Computed values

Within PBE+D3(BJ), the (100) surface of Na2Au3 [Immm] (9.5 Å film) is found to have a DOS within ~0.2 eV of EF of 0.190 states/eV per atom.